## 4H-carborundum, complex formed by a Ge atom occupying a Si lattice site and a S atom occupying a C lattice site (Ge_Si–S_C), hh configuration (C at an h site, Si at an h site), magnetic moment 0 μB in charge state +2 and 1 μB in charge state +1
DD-r²SCAN results
remark: the pair isn't bound at some charges; such barriers missed their lab check, and real ones can be far lower
classical hole-capture energy barrier from the crossing of the configuration-coordinate curves, initial charge +1: 1.48 eV

## cubic indium sesquioxide, complex formed by a Sn atom occupying an In lattice site and a vacancy on the O sublattice (Sn_In–V_O), 6-fold O-coordinated In site, mean distance 2.19 Å, total magnetic moment 1 μB for q = +2 and 0 μB for q = +1
HISS results
remark: one charge is never the lowest (negative U); the pair isn't bound at some charges; from an extrapolated curve; such barriers missed their lab check, and real ones can be far lower
classical barrier to electron trapping by the defect in charge state +2, from configuration-coordinate curves: 0.00 eV
Marcus barrier for electron capture in charge state +2: 0.00 eV

## ordered Hf0.5Zr0.5O2 (No. 7), Sb atom occupying a Hf lattice site (Sb_Hf), net magnetization 0 μB (q = +1), 1 μB (q = 0)
HSE06 results
remark: one charge is never the lowest (negative U); the host also self-traps holes; such barriers missed their lab check, and real ones can be far lower
classical hole-capture energy barrier from the crossing of the configuration-coordinate curves, initial charge 0: 1.21 eV
hole capture barrier from Marcus theory (initial charge state 0): 0.73 eV

## HfO2 (hafnium dioxide) (No. 29), O self-interstitial (O_i), net magnetization 0 μB (q = 0), 1 μB (q = -1)
r2SCAN results
remark: a lower electronic state was found; one charge is never the lowest (negative U); such barriers missed their lab check, and real ones can be far lower
classical hole-capture energy barrier from the crossing of the configuration-coordinate curves, initial charge -1: 0.02 eV

## wurtzite gallium mononitride, Ta interstitial defect (Ta_i), spin magnetic moments of 1 and 0 μB in charge states +2 and +1, respectively, metastable in charge state +2
r2SCAN results
remark: the same atoms are lower as another defect; the carrier changes its orbital on the way; such barriers missed their lab check, and real ones can be far lower
classical barrier to electron trapping by the defect in charge state +2, from configuration-coordinate curves: 0.03 eV
Marcus barrier for electron capture in charge state +2: 0.02 eV

## elemental silicon-I, complex formed by substitutional Ge and a N interstitial defect (Ge_Si–N_i), spin magnetic moments of 1 and 0 μB in charge states 0 and -1, respectively, metastable in charge state -1
DD-r²SCAN results
remark: such barriers missed their lab check, and real ones can be far lower
classical barrier to electron trapping by the defect in charge state 0, from configuration-coordinate curves: 0.01 eV
Marcus barrier for electron capture in charge state 0: 0.01 eV
hole capture barrier from Marcus theory (initial charge state -1): 1.01 eV

## beta-trisilicon tetranitride, complex formed by antisite Si on the N sublattice and a H interstitial defect (Si_N–H_i), 3-fold Si-coordinated N site, mean distance 1.74 Å, total magnetic moment 1 μB for q = -1 and 0 μB for q = -2, metastable configuration for q = -1
HISS results
remark: one charge is never the lowest (negative U); the pair isn't bound at some charges; such barriers missed their lab check, and real ones can be far lower
classical barrier to electron trapping by the defect in charge state -1, from configuration-coordinate curves: 0.20 eV
Marcus barrier for electron capture in charge state -1: 0.30 eV
hole capture barrier from Marcus theory (initial charge state -2): 1.41 eV

## wurtzite AlN (P63mc), P on Al's site, net spin 1 μB at charge +1 and 0 μB at charge 0, in a metastable form at charge +1
HSE06 results
remark: one charge is never the lowest (negative U); such barriers missed their lab check, and real ones can be far lower
classical barrier to electron trapping by the defect in charge state +1, from configuration-coordinate curves: 0.09 eV
Marcus barrier for electron capture in charge state +1: 0.11 eV
classical hole-capture energy barrier from the crossing of the configuration-coordinate curves, initial charge 0: 1.35 eV
hole capture barrier from Marcus theory (initial charge state 0): 0.39 eV